| crystal | symmetry | functional | result |
|---|---|---|---|
| MgPa4O10 | No. 87 | r2SCAN | density of states at the Fermi level 0.40 per eV per atom |
| Ba2ZnAs2 | No. 14 | r2SCAN+rVV10 | 5p orbital population per Ba atom (occupied states) 6.0; centre of gravity of the occupied Ba 5p states with respect to the top of the valence band -13.04 eV; 3d orbital population per Zn atom (occupied states) 10; centre of gravity of the occupied Zn 3d states with respect to the top of the valence band -7.01 eV; 4s orbital population per As atom (occupied states) 1.8; centre of gravity of the occupied As 4s states with respect to the top of the valence band -9.53 eV |